BiBa<sub>2</sub>Se<sub>4</sub> (space group Pbam, #55)
functional: r²SCAN+rVV10
plasma frequency: 1.83 eV
rms Fermi velocity: 2.51 ×10⁵ m/s
resistivity times mean free path: 44.2 ×10⁻¹⁶ Ω m²
lowest plasma frequency: 1.31 eV
highest plasma frequency: 2.35 eV
resistivity times mean free path along best axis: 29.5 ×10⁻¹⁶ Ω m²

ZrTa2C2 (space group Immm)
functional: r²SCAN
states at Fermi level with spin-orbit coupling: 0.29 per eV per atom
cohesive energy with spin-orbit coupling: 7.94 eV/atom

PuMgBiO<sub>6</sub> (space group P-31c, #163)
functional: r²SCAN shifted to the HSE06 gap
refractive index at 589 nm (across c): 2.80
refractive index at 589 nm (along c): 2.97

InAgBaSe<sub>3</sub> (space group P2<sub>1</sub>/m, #11)
functional: r²SCAN+rVV10
energy above hull: 53 meV/atom
cohesive energy: 3.81 eV/atom
density: 6.21 g/cm³

SnTiInCl<sub>6</sub> (space group C2, #5)
functional: r²SCAN+U+rVV10
field gradient Vzz (In): -2.24 ×10²¹ V/m²
field gradient's asymmetry (In): 0.28
quadrupole coupling size (In): 41.8 MHz
highest NQR line (In): 6.92 MHz
field gradient Vzz (Ti): 4.89 ×10²¹ V/m²
field gradient's asymmetry (Ti): 0.04

InRuLa<sub>3</sub> (space group P6<sub>3</sub>/mmc, #194)
functional: r²SCAN
unscreened plasma energy of free electrons: 2.11 eV
least unscreened plasma energy over polarisations: 2.05 eV
lowest plasmon: 10.68 eV
plasmonic quality −ε1/ε2 at 633 nm: 0.22
sunlight absorbed by an opaque piece: 42 %
daylight through a 10 nm film: 29 %

C<sub>15</sub>H<sub>15</sub>NO<sub>4</sub> (space group P-1, #2)
functional: r²SCAN+rVV10
field gradient Vzz (N): -8.49 ×10²¹ V/m²
field gradient's asymmetry (N): 0.19
quadrupole coupling size (N): 4.20 MHz
highest NQR line (N): 3.35 MHz

AlPd<sub>8</sub>Ge<sub>2</sub> (space group Immm, #71)
functional: r²SCAN
formation energy: -0.52 eV per atom

IrNi<sub>2</sub>Co (space group Cm, #8)
functional: r²SCAN
site moments (Co): 2.07 μB
site moments (Ir): 0.60 μB

IrCo<sub>2</sub>Sb<sub>6</sub> (space group P-31m, #162)
functional: r²SCAN
reflectance (450 nm): 60 %
reflectance (550 nm): 55 %
reflectance (633 nm): 50 %
reflectance (650 nm): 49 %

Cu<sub>2</sub>BiBa<sub>2</sub>S<sub>5</sub> (space group C2/m, #12)
functional: r²SCAN
unscreened plasma energy of free electrons: 1.32 eV
least unscreened plasma energy over polarisations: 0.42 eV
lowest plasmon: 0.88 eV
width of clear window above plasmon: 0.00 eV
sunlight absorbed by an opaque piece: 75 %
daylight through a 10 nm film: 84 %

K3Sb7O9S3 (space group P63)
functional: r²SCAN
gap slope with pressure: -25.9 meV/GPa
theoretical gap slope with log volume: 0.74 eV
theoretical least direct gap slope with log volume: 1.06 eV
hydrostatic bulk modulus: 28.7 GPa

Rh<sub>2</sub>RuY<sub>4</sub> (space group I4/mmm, #139)
functional: r²SCAN
mean Bader charge (Y): 1.49 e
mean Bader charge (Ru): -1.98 e
mean Bader charge (Rh): -1.99 e

RbMoF6 (space group Immm)
functional: r²SCAN+U
mean Bader charge (Rb): 0.95 e
mean Bader charge (Mo): 3.01 e
mean Bader charge (F): -0.66 e

AuPaP<sub>2</sub>O<sub>8</sub> (space group C2/m, #12)
functional: r²SCAN with spin–orbit coupling
valence spin splitting: 0.00 meV
valence spin splitting coefficient α: 0.00 eV Å
conduction spin splitting: 0.00 meV
conduction spin splitting coefficient α: 0.00 eV Å

Pt<sub>4</sub>La<sub>2</sub>Si<sub>3</sub>Sb (space group P-4m2, #115)
functional: r²SCAN
field gradient Vzz (La): 6.17 ×10²¹ V/m²
field gradient's asymmetry (La): 0.37
quadrupole coupling size (La): 30.7 MHz
highest NQR line (La): 6.49 MHz
field gradient Vzz (Sb): -16.6 ×10²¹ V/m²
field gradient's asymmetry (Sb): 0.00

TaNb3In (space group C2/m)
functional: r²SCAN
field gradient Vzz (Ta): 18.4 ×10²¹ V/m²
field gradient's asymmetry (Ta): 0.64
quadrupole coupling size (Ta): 1407 MHz
highest NQR line (Ta): 289 MHz

CaNiGa (space group P4/nmm)
functional: r²SCAN
states at the Fermi level: 0.72 per eV per atom

GaCo<sub>2</sub>Sc<sub>2</sub> (space group Immm, #71)
functional: r²SCAN
largest spin moment within a sphere: 0.88 μB

ZnPt<sub>4</sub>Y<sub>2</sub>Ge<sub>3</sub> (space group P-4m2, #115)
functional: r²SCAN
formation energy: -0.95 eV per atom

GaRuFeMn (space group Cm, #8)
functional: r²SCAN
plasma frequency: 2.12 eV
rms Fermi velocity: 2.40 ×10⁵ m/s
resistivity times mean free path: 28.1 ×10⁻¹⁶ Ω m²
lowest plasma frequency: 1.18 eV
highest plasma frequency: 3.14 eV
resistivity times mean free path along best axis: 13.3 ×10⁻¹⁶ Ω m²

TaLi<sub>2</sub>NaSe<sub>4</sub> (space group P-42m, #111)
functional: r²SCAN+rVV10
bulk modulus: 10 GPa

nickel antimony sulfide (space group P2<sub>1</sub>/c, #14)
functional: r²SCAN
electrons per atom (filled shells, S 3p): 4.6
band centre from the Fermi level (filled shells, S 3p): -4.58 eV

Sr2InNbO6 (space group C2/m)
functional: r²SCAN
electron effective mass: 0.90 electron masses

IrHg<sub>3</sub>K<sub>2</sub>O<sub>6</sub> (space group C2/m, #12)
functional: r²SCAN
nearest neighbours (Ir–O): 1.93 Å
nearest neighbours (Hg–O): 2.22 Å
nearest neighbours (K–O): 2.62 Å

RhCo<sub>2</sub>Fe<sub>8</sub> (space group C2/m, #12)
functional: r²SCAN
mean Bader charge (Fe): 0.15 e
mean Bader charge (Co): -0.20 e
mean Bader charge (Rh): -0.79 e

AlFeLiF<sub>6</sub> (space group P4<sub>2</sub>nm, #102)
functional: r²SCAN+U shifted to the HSE06 gap
refractive index at long wavelengths: 1.44
electronic permittivity: 2.08
refractive index at 589 nm: 1.45
birefringence at long wavelengths: 0.014
birefringence at 589 nm: 0.015
Abbe number: 98

CuRh<sub>9</sub>Nb<sub>2</sub> (space group P4/mmm, #123)
functional: r²SCAN
states at the Fermi level: 0.86 per eV per atom

Bi<sub>3</sub>AgO<sub>6</sub> (space group Cmc2<sub>1</sub>, #36)
functional: HSE
theoretical band gap with spin-orbit coupling: 0.00 eV

AgCu<sub>7</sub> (space group P-1, #2)
functional: r²SCAN
interband ε2 (0.5 eV): 7.5
interband ε2 (0.75 eV): 2.0
interband ε2 (1 eV): 0.81
interband ε2 (1.25 eV): 0.42
interband ε2 (1.5 eV): 0.29
interband ε2 (2 eV): 7.0

Ba2ZnAsP (space group Pmmn)
functional: r²SCAN+rVV10
electrons per atom (filled shells, As 4p): 4.9
band centre from the valence band top (filled shells, As 4p): -1.62 eV
electrons per atom (filled shells, P 3p): 4.8
band centre from the valence band top (filled shells, P 3p): -2.30 eV

Sr2MnCu3Ge4 (space group P-4m2)
functional: r²SCAN
volume: 18.9 Å³ per atom